{"compound": "RbAuBr3", "space_group": "C2/m", "method": "HSE06", "computed VBM–CBM gap [eV]": 0.8}
{"compound": "K3P7S19", "space_group": "P1", "method": "HSE06", "computed VBM–CBM gap [eV]": 2.7}